Simulation summary

Formula	Space group	System	Method	Remark	Result
C₄NbSi₃	Pm	neutral carbon-on-silicon antisite (site 1 of 6), 32-atom supercell, referenced to the pure elements	DFT (r2SCAN)	-	formation energy E_f 4.92 eV
L10 RhV	-	(101) face, 4.3 Å thick	DFT (PBEsol)	doubtful: the cells may differ in a second way, such as a distortion that only some of them made, so their differences needn't come from the stated change	work function 4.84 eV
chalcopyrite silver aluminum diselenide	I4̄2d	substitutional rhodium on the aluminum site, 1/8 substitution	DFT (r2SCAN)	-	unit cell dimension a 5.975 Å; length of lattice vector c 11.03 Å; mean dopant-site bond length (CN = 4) 2.433 Å; relative change in volume per atom -0.021 %
keithconnite (Pd₂₀Te₇)	-	-	DFT (r2SCAN)	-	heat of formation -0.29 eV/atom
potassium rubidium tin chloride (KRb₂Sn₂Cl₈)	P1̄	-	MACE-MPA-0 (machine-learned potential)	-	heat of formation -1.54 eV/atom
CsCl-type uranium monoarsenide	-	(110) face, 7.3 Å thick	DFT (r2SCAN)	-	work function 3.69 eV
Fe₃Co₅ intermetallic	P3m1	-	DFT (PBEsol)	-	C13 107.3 GPa; C33 416.4 GPa; C44 87.36 GPa; largest on-site spin moment 2.091 μB; Poisson's ratio (Voigt–Reuss–Hill average) 0.291; longitudinal sound speed in the polycrystalline material 6.327 km/s
hafnium silicide (Hf₈Si)	I4/mmm	(100) face, 18.6 Å thick	DFT-LDA	-	work function 3.24 eV
MoAlSb	I4mm	(100) surface, 5.2 Å film	DFT (PBEsol)	-	surface energy 1.86 J m⁻²
Ca₈Mg₂In intermetallic	Imm2	-	hybrid DFT (HSE06)	-	calculated band gap Eg 0.00 eV
barium strontium hafnium selenide (BaSrHfSe₄)	Pm	-	hybrid DFT (HSE06)	-	ρ_calc 5.253 g/cm3; avg. NN distance rNN 2.686 Å; unit cell dimension a 7.382 Å; b-axis length 7.281 Å; length of lattice vector c 8.909 Å; lattice angle β of the conventional cell 108.2 deg
K2PtCl6-type Br₆K₂Ru	-	substitutional sulfur on the bromine site, 1/24 substitution	DFT-LDA	doubtful: it includes the strain energy of another functional's geometry	substitutional energy 1.52 eV